[r2SCAN] C15 YIr2 [No. 227]: lattice constant a = 7.548 Å [measured: a = 7.524 Å (C15 Cu2Mg type)]
[PBE] ZrTiO4 [Pmn21], Al substituting for Ti, 1 in 4: lattice constant a = 3.930 Å, lattice constant b = 6.303 Å, lattice constant c = 9.210 Å, mean distance from the doped site to its 5 nearest neighbours = 1.874 Å, change in volume per atom = -1.285 %